Simulation summary

[r²SCAN] Th3P4-type La₃Se₄, I_Se defect, 1/16 substitution: a-axis lattice constant = 9.160 Å, avg. dopant–NN distance (9 neighbors) = 3.399 Å, ΔV/V (per-atom volumes) = 1.797 %
[LAK] tetragonal CaSc₂O₄ (calcium scandate) (I4₁/amd, #141), P_O defect, 1/16 substitution: net magnetic moment of the simulation cell (spin only) = 1 Bohr magnetons, maximum spin magnetic moment on a single atom = 0.328 Bohr magnetons
[r2SCAN+D3(BJ)] trigonal SrRuIrO₆ (P312, #149), Hᵢ⁰ defect, supercell size: 27 atoms (remark: doubtful): net magnetic moment of the simulation cell (spin only) = 4 Bohr magnetons, maximum spin magnetic moment on a single atom = 1.444 Bohr magnetons
[LDA] OsAl (Pm-3m), (110) surface, 6.4 Å film: theoretical band gap Eg = 0.0 eV [expt.: bulk OsAl (Pm-3m): band gap 0 eV (a metal, no gap)]